Simulation summary

[DFT (r2SCAN)] titanium trialuminide (TiAl3) (space group I4/mmm), phosphorus trapped by the aluminum vacancy, energetically preferred Al site, P adjacent to 4 Ti and 8 Al, includes forming the vacancy, P2 gas as the phosphorus source, removed atom going to pure aluminum (remark: not checked against measurements): E_sol (no ZPE) = -1.43 eV, solution energy E_sol including zero-point energy = -1.41 eV
[RPBE on r2SCAN geometries] titanium silicocarbide (Ti3SiC2) (space group P63/mmc), Y-for-Ti substitution (Y_Ti), energetically preferred site among the inequivalent ones (remark: not checked against measurements): solution energy of Y relative to bulk Y and bulk Ti = 1.62 eV
[PBEsol on r2SCAN geometries] Au (space group Fm-3m), Ni on Au's site (remark: not checked against measurements): Ni defect formation energy (reference: elemental bulk Ni) = 0.40 eV
[optB86b-vdW on r2SCAN geometries] AuAl2 (space group Fm-3m), V on Au's site, rich limits set by the pure elements or spontaneous vacancies, ignoring other compounds (remark: not checked against measurements): defect formation energy of dissolved V, Au-rich chemical potentials, bulk V reference = 3.36 eV, defect formation energy of dissolved V, Al-rich chemical potentials, bulk V reference = 2.04 eV
[PBEsol on r2SCAN geometries] single interstitial Re atom in a-Ru50Ti50, inserted into the largest voids, then relaxed, average over sites (remark: not checked against measurements; a learned potential made the glass): formation energy in the Re-rich limit (bulk Re reference) = 0.84 eV
[r2SCAN+rVV10 on r2SCAN geometries] extra W atom in amorphous SiOₓ with x = 1.5, charge state 0, averaged over the lowest-energy site in each cell (remark: not checked against measurements; the glass is a bond-switching model): formation energy in the W-rich limit (bulk W reference) = 4.26 eV, solution energy relative to an isolated W atom = -4.10 eV
[optB86b-vdW on r2SCAN geometries] titanium (Ti) (space group P63/mmc), Pd at an interstitial site (Pd_i) (remark: not checked against measurements): Pd defect formation energy (reference: elemental bulk Pd) = 1.18 eV
[RPBE on r2SCAN geometries] an extra Hf atom in amorphous Ru50Ti50, relaxed from the largest voids, mean over sites (remark: not checked against measurements; a learned potential made the glass): formation energy in the Hf-rich limit (bulk Hf reference) = -0.34 eV, E_sol at the saddle point of the easiest hop, referenced to bulk Hf = 0.84 eV
[RPBE on rescaled r2SCAN geometries] molybdenum monocarbide (MoC) (space group P-6m2), F at an interstitial site (F_i), minimum-energy configuration, F uptake from F2 gas (remark: not checked against measurements): E_sol (no ZPE) = 2.70 eV, heat of solution with the ZPE correction calculated in r2SCAN = 2.75 eV
[DFT (r2SCAN)] Al1 N2 Ti1 (space group I41/amd), Rh-for-Ti substitution (Rh_Ti), alloy with an ordered atomic arrangement (remark: not checked against measurements): solution energy of Rh relative to bulk Rh and bulk Ti = 5.03 eV
[r2SCAN+rVV10 on r2SCAN geometries] single interstitial Au atom in a-SiO2, q = -1, E_F = E_g/2 above the VBM, average of the lowest-energy sites of all cells (remark: not checked against measurements; a learned potential made the glass): formation energy in the Au-rich limit (bulk Au reference) = 3.89 eV, solution energy relative to an isolated Au atom = 0.07 eV
[RPBE on rescaled r2SCAN geometries] TiTaN2 (space group I41/amd), F trapped at a vacancy of N, F next to 3 Ta and 3 Ti and 12 N, including the vacancy's formation, F taken from F2 gas, removed N referred to the pure element (remark: not checked against measurements; the real crystal is probably full of vacancies, unlike this ideal one): E_sol (no ZPE) = -0.34 eV, heat of solution with the ZPE correction calculated in r2SCAN = -0.33 eV
[RPBE on rescaled r2SCAN geometries] nickel monosilicide (NiSi) (space group Pnma), C at an interstitial site (C_i), energetically most favorable site, C supplied by CH4 precursor, H2 given off (remark: not checked against measurements): E_sol (no ZPE) = 4.42 eV, heat of solution with the ZPE correction calculated in r2SCAN = 3.89 eV
[PBEsol on r2SCAN geometries] TiSi (space group Pnma), Zn on Si's site (remark: not checked against measurements): solution energy of Zn relative to bulk Zn and bulk Si = 1.26 eV
[DD-PBE0 on r2SCAN geometries] single interstitial Fe atom in a-Al2O3, q = -1, E_F = E_g/2 above the VBM, average of the lowest-energy sites of all cells (remark: not checked against measurements; a learned potential made the glass): solution energy relative to an isolated Fe atom = 1.90 eV
[PBEsol on r2SCAN geometries] single interstitial Au atom in a-Ni55W45, inserted into the largest voids, then relaxed, average over sites (remark: not checked against measurements; a learned potential made the glass): formation energy in the Au-rich limit (bulk Au reference) = 0.74 eV